Computed values

SnHf2MoS8 [C2/m, No. 12] by vdW-DF-cx → DOS within ~0.4 eV of EF 0.394 states/eV per atom
AgCu2Al [Pmmn, No. 59] by HISS → DOS within ~0.2 eV of EF 0.262 states/eV per atom
IrSF [R3m, No. 160], selenium incorporated on the sulfur sublattice, substitution level 1/16 by r2SCAN+rVV10 → substitution energy E_sub 0.51 eV
PdRh4Pt3Ag4 [Cm, No. 8] by DFT (PBEsol) → longitudinal sound velocity vl (polycrystalline) 4.687 km/s, shear sound speed (polycrystalline) 2.326 km/s, Debye characteristic temperature from elastic data 315.8 K